First-principles data

crystal	symmetry	functional	remark	energy of mixing from SnSe and CaSe in the Fm-3m structure [meV/atom]
CaSn3Se4	Pm-3m	vdW-DF3-opt2	doubtful	1.519
CaSnSe2	P4/mmm	LDA	doubtful	-2.875